Calculated properties

| compound | symmetry | system | method | remark | result |
|---|---|---|---|---|---|
| sodium yttrium chloride (Na₃YCl₆) | R3̄ | - | DFT-PBEsol | - | bulk modulus 22 GPa |
| cesium fluoride (CsF) | Fm3̄m | lattice fixed to that of TlF | DFT-r2SCAN | - | electron effective mass 0.51 m_0 |
| LiScHfCoCu₂Al₃ | Pm | - | DFT-r2SCAN | - | average distance from the Hf site to its 11 nearest neighbors 2.848 angstrom |
| Mg₃Y₂LuN₃O₃ | C2/m | lattice fixed to that of Mg₃LuSc₂N₃O₃ | r²SCAN+D3(BJ) | - | electron effective mass 0.21 m_0 |
| Zr₃Ir₂RhAl₃ | P6̄2m | - | PET-MAD-S 1.6 (machine-learned potential) | - | elastic modulus C44 103.0 GPa; Voigt-Reuss-Hill Poisson ratio ν_VRH 0.351; v_L (polycrystal) 4.886 km/s; v_t (polycrystal) 2.342 km/s; elastic-constant Debye temperature T_D 303.7 K |
| Cu₃Se₂ | R32 | - | DFT-HSE06 | - | density of states N(E) averaged over approximately E_F ± 0.2 eV 0.554 states/eV per atom |
| ilmenite-type ZnSnO3 | R-3 | - | DFT-r2SCAN | - | electron effective mass 0.22 m_0 |
| MnPdPtO6 | P-31m | - | MACE-MPA-0 (machine-learned potential) | not the ground state; doubtful: it includes the strain energy of another functional's geometry | energy relative to the P312 ordering 12.93 meV/atom |